Simulation summary

## ordered MgSn₀.₇₅Si₀.₂₅N₂ [No. 160]
HSE06 hybrid DFT results
remark: doubtful: it includes the strain energy of another functional's geometry
mixing energy relative to MgSnN₂ and MgSiN₂ in the R3m structure: 15.56 meV/atom